Calculations on hexagonal MgIrZn4 (P6/mmm, hexagonal) with r2SCAN yield an average Mg Bader charge of 1.62 e, an average Ir Bader charge of -1.39 e and an average Zn Bader charge of -0.06 e. Calculations on C6H8O2 (C2/m) with r2SCAN+rVV10 yield an average C Bader charge of 0.29 e, an average H Bader charge of 0.05 e and an average O Bader charge of -1.07 e. With r2SCAN, we obtain for orthorhombic TiNb2P (Cmcm, orthorhombic) an average Ti Bader charge of 1.13 e, an average Nb Bader charge of 0.32 e and an average P Bader charge of -1.78 e. With r2SCAN, we obtain for orthorhombic Ca3SnH2 (Cmcm, orthorhombic) an average Ca Bader charge of 1.38 e, an average Sn Bader charge of -2.55 e and an average H Bader charge of -0.80 e. With r2SCAN, we obtain for tetragonal La2Rh3IrSi4 (P-4m2, tetragonal) an average La Bader charge of 1.59 e, an average Rh Bader charge of -1.17 e, an average Ir Bader charge of -1.48 e and an average Si Bader charge of 0.46 e. Calculations on monoclinic C4H12N6O4S2 (C2/c, monoclinic) with r2SCAN+rVV10 yield an average C Bader charge of 0.79 e, an average H Bader charge of 0.59 e, an average O Bader charge of -1.27 e, an average N Bader charge of -0.95 e and an average S Bader charge of 0.28 e. Calculations on monoclinic LiCeCuS3 (P21/m, monoclinic) with r2SCAN yield an average Li Bader charge of 0.90 e, an average Ce Bader charge of 1.93 e, an average Cu Bader charge of 0.47 e and an average S Bader charge of -1.10 e. With r2SCAN+rVV10, we obtain for 3R-Nb2CS2 an average Nb Bader charge of 1.80 e, an average C Bader charge of -1.89 e and an average S Bader charge of -0.85 e. With r2SCAN, we obtain for hexagonal Hf6MnGe2 (P-62m, hexagonal) an average Hf Bader charge of 0.99 e, an average Mn Bader charge of -2.02 e and an average Ge Bader charge of -1.95 e. Calculations on orthorhombic AgScSnSeS2 (Cmcm, orthorhombic) with r2SCAN yield an average Ag Bader charge of 0.29 e, an average Sc Bader charge of 1.87 e, an average Sn Bader charge of 1.01 e, an average Se Bader charge of -0.99 e and an average S Bader charge of -1.09 e. Calculations on Ti3P (I-4) with r2SCAN yield an average Ti Bader charge of 0.72 e and an average P Bader charge of -2.17 e. Calculations on Au2Zn8Sn (C2/m) with r2SCAN yield an average Au Bader charge of -0.87 e, an average Zn Bader charge of 0.17 e and an average Sn Bader charge of 0.41 e. Calculations on SnSb3Te6 (Cm) with r2SCAN+rVV10 yield an average Sn Bader charge of 0.71 e, an average Sb Bader charge of 0.59 e and an average Te Bader charge of -0.42 e. Calculations on monoclinic Zr4Rh3Ge (Pm, monoclinic) with r2SCAN yield an average Zr Bader charge of 1.58 e, an average Rh Bader charge of -1.66 e and an average Ge Bader charge of -1.34 e. Calculations on hexagonal Sc6PdSi2 (P-62m, hexagonal) with r2SCAN yield an average Sc Bader charge of 1.35 e, an average Pd Bader charge of -3.14 e and an average Si Bader charge of -2.47 e. Calculations on orthorhombic Ba2TiAs2 (Ibam, orthorhombic) with r2SCAN+rVV10 yield an average Ba Bader charge of 1.20 e, an average Ti Bader charge of 1.22 e and an average As Bader charge of -1.81 e. With r2SCAN, we obtain for hexagonal LaY2Ag6 (P6/mmm, hexagonal) an average La Bader charge of 1.40 e, an average Y Bader charge of 1.68 e and an average Ag Bader charge of -0.79 e. Calculations on BaPt4Sn2 (I4/mcm) with r2SCAN yield an average Ba Bader charge of 1.31 e, an average Pt Bader charge of -0.74 e and an average Sn Bader charge of 0.83 e. Calculations on Nb3V8Sn (P3m1) with r2SCAN yield an average Nb Bader charge of 0.40 e, an average V Bader charge of -0.06 e and an average Sn Bader charge of -0.70 e. With r2SCAN, we obtain for Ni2IrPt2 (R-3m) an average Ni Bader charge of 0.33 e, an average Ir Bader charge of -0.28 e and an average Pt Bader charge of -0.19 e. Calculations on Pt3TeS8 (R-3m) with r2SCAN+rVV10 yield an average Pt Bader charge of 0.52 e, an average Te Bader charge of 1.27 e and an average S Bader charge of -0.36 e. Calculations on orthorhombic CsTlPdCl4 (Pmmm, orthorhombic) with r2SCAN+rVV10 yield an average Cs Bader charge of 0.87 e, an average Tl Bader charge of 0.76 e, an average Pd Bader charge of 0.65 e and an average Cl Bader charge of -0.57 e. Calculations on tetragonal MgIn2S4 (P4122, tetragonal) with r2SCAN yield an average Mg Bader charge of 1.70 e, an average In Bader charge of 1.43 e and an average S Bader charge of -1.14 e. With r2SCAN, we obtain for orthorhombic V12RhPt3 (Pmmm, orthorhombic) an average V Bader charge of 0.75 e, an average Rh Bader charge of -2.01 e and an average Pt Bader charge of -2.31 e.